DFT results

Within r²SCAN+rVV10, tsumoite (BiTe) is found to have a percentage of solar radiation absorbed by an opaque slab of 37 %, a visible light transmittance of a 10 nm film of 6 %, a width of the hyperbolic region of 0.00 eV and an avg. Im ε<sub>inter</sub> for λ from 800 to 2500 nm of 22.

Within r²SCAN+rVV10, InSe<sub>4</sub>Ta in C2/m is found to have a percentage of solar radiation absorbed by an opaque slab of 60 %, a visible light transmittance of a 10 nm film of 36 %, a width of the hyperbolic region of 0.00 eV and an avg. Im ε<sub>inter</sub> for λ from 800 to 2500 nm of 8.6.

Rh<sub>5</sub>SbZr<sub>2</sub> in Pbam was studied in DFT (r2SCAN), where its percentage of solar radiation absorbed by an opaque slab equals 44 %, its visible light transmittance of a 10 nm film equals 15 %, its width of the hyperbolic region equals 0.00 eV and its avg. Im ε<sub>inter</sub> for λ from 800 to 2500 nm equals 35.

Within r²SCAN+rVV10, Ba<sub>2</sub>NRhZn in P2<sub>1</sub>/m is found to have a percentage of solar radiation absorbed by an opaque slab of 59 %, a visible light transmittance of a 10 nm film of 40 %, a width of the hyperbolic region of 0.00 eV and an avg. Im ε<sub>inter</sub> for λ from 800 to 2500 nm of 11.

B20 CoSi in P2<sub>1</sub>3 was studied in DFT (r2SCAN), where its percentage of solar radiation absorbed by an opaque slab equals 54 %, its visible light transmittance of a 10 nm film equals 28 % and its avg. Im ε<sub>inter</sub> for λ from 800 to 2500 nm equals 28.

Within DFT (r2SCAN), MoIrP in Pnma is found to have a percentage of solar radiation absorbed by an opaque slab of 44 %, a visible light transmittance of a 10 nm film of 15 %, a width of the hyperbolic region of 0.00 eV and an avg. Im ε<sub>inter</sub> for λ from 800 to 2500 nm of 24.

Ba<sub>2</sub>BrSn in C2/m was studied in r²SCAN+rVV10, where its percentage of solar radiation absorbed by an opaque slab equals 66 %, its visible light transmittance of a 10 nm film equals 45 %, its width of the hyperbolic region equals 0.00 eV and its avg. Im ε<sub>inter</sub> for λ from 800 to 2500 nm equals 8.6.

Within DFT (r2SCAN), GeMgSr in P4/nmm is found to have a percentage of solar radiation absorbed by an opaque slab of 55 %, a visible light transmittance of a 10 nm film of 18 %, a width of the hyperbolic region of 0.00 eV and an avg. Im ε<sub>inter</sub> for λ from 800 to 2500 nm of 3.2.

AsCaI in P2<sub>1</sub>/m was studied in r²SCAN+rVV10, where its percentage of solar radiation absorbed by an opaque slab equals 67 %, its visible light transmittance of a 10 nm film equals 46 %, its width of the hyperbolic region equals 0.00 eV and its avg. Im ε<sub>inter</sub> for λ from 800 to 2500 nm equals 7.8.

Sc4Ge2C in I4/mmm was studied in DFT (r2SCAN), where its percentage of solar radiation absorbed by an opaque slab equals 53 %, its visible light transmittance of a 10 nm film equals 25 %, its width of the hyperbolic region equals 0.00 eV and its avg. Im ε<sub>inter</sub> for λ from 800 to 2500 nm equals 19.

Ag<sub>3</sub>Ir<sub>2</sub>LiO<sub>6</sub> in C2/m was studied in DFT (r2SCAN), where its percentage of solar radiation absorbed by an opaque slab equals 72 %, its visible light transmittance of a 10 nm film equals 51 %, its width of the hyperbolic region equals 0.00 eV and its avg. Im ε<sub>inter</sub> for λ from 800 to 2500 nm equals 6.2.

Within r²SCAN+rVV10, BiIn<sub>2</sub>Sb in P-4m2 is found to have a percentage of solar radiation absorbed by an opaque slab of 57 %, a visible light transmittance of a 10 nm film of 35 %, a width of the hyperbolic region of 0.00 eV and an avg. Im ε<sub>inter</sub> for λ from 800 to 2500 nm of 10.

Cl<sub>5</sub>CuPt in C2/c was studied in r²SCAN+U+rVV10, where its percentage of solar radiation absorbed by an opaque slab equals 74 %, its visible light transmittance of a 10 nm film equals 54 %, its width of the hyperbolic region equals 0.00 eV and its avg. Im ε<sub>inter</sub> for λ from 800 to 2500 nm equals 4.6.

AsCdSbSn in I2<sub>1</sub>2<sub>1</sub>2<sub>1</sub> was studied in r²SCAN+rVV10, where its percentage of solar radiation absorbed by an opaque slab equals 60 %, its visible light transmittance of a 10 nm film equals 39 %, its width of the hyperbolic region equals 0.00 eV and its avg. Im ε<sub>inter</sub> for λ from 800 to 2500 nm equals 6.3.

Se<sub>4</sub>SnZr in Pmn2<sub>1</sub> was studied in r²SCAN+rVV10, where its percentage of solar radiation absorbed by an opaque slab equals 67 %, its visible light transmittance of a 10 nm film equals 50 %, its width of the hyperbolic region equals 0.00 eV and its avg. Im ε<sub>inter</sub> for λ from 800 to 2500 nm equals 3.8.

In<sub>2</sub>MgSn<sub>6</sub> in C2/m was studied in DFT (r2SCAN), where its percentage of solar radiation absorbed by an opaque slab equals 49 %, its visible light transmittance of a 10 nm film equals 20 %, its width of the hyperbolic region equals 0.00 eV and its avg. Im ε<sub>inter</sub> for λ from 800 to 2500 nm equals 17.